Calculated properties

1. S in place of one Ru atom in the top plane of the Al/Ru-terminated RuAl(110) surface, S relaxes off the site: r²SCAN+rVV10 on rescaled rev-vdW-DF2 geometries (remark: the same calculation in rev-vdW-DF2 missed its lab check on pure metals; the slab may have a lower magnetic state; metastable, as the impurity lies lower away from the site) substitutional formation energy E_f (μ_S from gaseous H2S minus H2, μ_Ru from bulk solid Ru) -1.10 eV, segregation energy E_seg with respect to the same type of site at a depth of 4.2 Å (negative if this site is favoured) -2.66 eV
2. scandium incorporated at one lattice site of the silicon plane that terminates the (112) surface of tetragonal MoSi2: rev-vdW-DF2 (remark: this method missed its lab check on pure metals) E_sub (Sc replacing Si, solid Sc and Si as references) -1.02 eV, segregation energy E_seg with respect to the same type of site at a depth of 4.4 Å (negative if this site is favoured) -1.80 eV
3. substitutional Sc at the Si site 5.0 Å below the Ni/Si-terminated NiSi(010) surface, axes b < a < c: BEEF-vdW on rescaled rev-vdW-DF2 geometries (remark: the same calculation in rev-vdW-DF2 missed its lab check on pure metals) E_sub (Sc replacing Si, solid Sc and Si as references) 0.28 eV
4. indium replacing one titanium atom 4.6 Å below the C54 TiSi2(131) surface terminated by silicon and titanium, axes a < b < c: BEEF-vdW on rescaled rev-vdW-DF2 geometries (remark: the same calculation in rev-vdW-DF2 missed its lab check on pure metals) ΔE_sub (In from InH3(g) − 3/2 H2(g), Ti to Ti(s)) 1.94 eV
5. Be substituted at the Ta position in non-crystalline Cu50Ta50, mean over sites: DFT (r2SCAN) (remark: not checked against measurements; a learned potential made the glass; only 2 sites gave a value) E_sub (vs. bulk Be and bulk Ta) 0.57 eV
6. Sb substituted at the W position in non-crystalline W2C, mean over sites: PBEsol on r²SCAN geometries (remark: not checked against measurements; a learned potential made the glass) E_sub (vs. bulk Sb and bulk W) 2.27 eV
7. S substituted for one Ta atom 3.3 Å beneath the N-terminated (10-11) surface of ε-TaN: r²SCAN+rVV10 on rescaled rev-vdW-DF2 geometries (remark: the same calculation in rev-vdW-DF2 missed its lab check on pure metals) substitutional formation energy E_f (μ_S from gaseous H2S minus H2, μ_Ta from bulk solid Ta) 5.55 eV
8. Pt substituted at the W position in non-crystalline WSi2, mean over sites: PBEsol on r²SCAN geometries (remark: not checked against measurements; a learned potential made the glass) E_sub (vs. bulk Pt and bulk W) -0.34 eV
9. Ga in place of one Al atom 2.9 Å below the Al-terminated NiAl(100) surface: rev-vdW-DF2 (remark: this method missed its lab check on pure metals; the clean slab may be magnetic) ΔE_sub (Ga from GaH3(g) − 3/2 H2(g), Al to Al(s)) -0.91 eV
10. Zr in place of one Si atom 2.7 Å below the Si-terminated IrSi(011) surface, axes b < a < c: BEEF-vdW on rescaled rev-vdW-DF2 geometries (remark: the same calculation in rev-vdW-DF2 missed its lab check on pure metals; a whole plane shifted sideways, so it may depend on the slab's size) E_sub (Zr replacing Si, solid Zr and Si as references) 0.08 eV
11. ferromagnetic Ni(100) slab with one In-for-Ni substitution 1.7 Å below the surface: r²SCAN+rVV10 on rescaled rev-vdW-DF2 geometries (remark: the same calculation in rev-vdW-DF2 missed its lab check on pure metals) incorporation energy of In in place of Ni (In supplied by gaseous InH3 minus 3/2 H2, removed atom added to the ferromagnetic Ni crystal) -1.54 eV, segregation energy E_seg with respect to the same type of site at a depth of 5.2 Å (negative if this site is favoured) 0.13 eV
12. substitutional Ir at a site 2.3 Å below the Ru(10-11) surface: rev-vdW-DF2 (remark: this method missed its lab check on pure metals) E_sub (Ir replacing Ru, solid Ir and Ru as references) -0.09 eV, segregation energy E_seg with respect to the same type of site at a depth of 4.4 Å (negative if this site is favoured) 0.13 eV
13. single Hf_Si defect 0.4 Å beneath the Si-terminated ZrSi2(021) surface, axes c < a < b: RPBE on rescaled rev-vdW-DF2 geometries (remark: the same calculation in rev-vdW-DF2 missed its lab check on pure metals) E_sub (Hf replacing Si, solid Hf and Si as references) 1.55 eV, segregation energy E_seg with respect to the same type of site at a depth of 5.3 Å (negative if this site is favoured) -0.62 eV
14. Zr_Nb defect 1.2 Å beneath the Si-terminated (10-12) surface of NbSi2: BEEF-vdW on rescaled rev-vdW-DF2 geometries (remark: the same calculation in rev-vdW-DF2 missed its lab check on pure metals) E_sub (Zr replacing Nb, solid Zr and Nb as references) -0.23 eV, segregation energy E_seg with respect to the same type of site at a depth of 4.1 Å (negative if this site is favoured) -0.47 eV
15. Ga substituted at the W position in non-crystalline Ru46W28N26, mean over sites: PBEsol on r²SCAN geometries (remark: not checked against measurements; a learned potential made the glass; only 2 sites gave a value) E_sub (vs. bulk Ga and bulk W) 0.88 eV
16. substitutional B at the Ti site 0.8 Å below the Si/Ti-terminated TiSi(210) surface, axes b < c < a, B relaxes off the site: r²SCAN+rVV10 on rescaled rev-vdW-DF2 geometries (remark: the same calculation in rev-vdW-DF2 missed its lab check on pure metals) ΔE_sub (B from BH3(g) − 3/2 H2(g), Ti to Ti(s)) 2.40 eV, segregation energy E_seg with respect to the same type of site at a depth of 5.1 Å (negative if this site is favoured) -0.68 eV